First-principles data

optB88-vdW run on Sc2ZrN2 [R-3m] finished: formation energy per atom = -1.77 eV per atom
rVV10 run on SnSTe [R-3m] finished: theoretical bandgap = 0.00 eV
GGA-PBEsol run on Cs2MgGeTe4 [I-42m] finished: harmonic mean of the directional hole effective masses = 0.475 m₀, VRH shear modulus G = 8.17 GPa, Young's modulus (Voigt–Reuss–Hill average) = 21.16 GPa, c11 = 29.52 GPa, c12 = 10.12 GPa
GGA-PBEsol run on Na2Sn2O5 [C2/m] finished: VRH shear modulus G = 19.65 GPa, Young's modulus (Voigt–Reuss–Hill average) = 51.60 GPa, Hill-averaged Poisson ratio = 0.313, longitudinal wave speed cL in a polycrystal = 4.195 km/s, S-wave velocity of the polycrystalline material = 2.189 km/s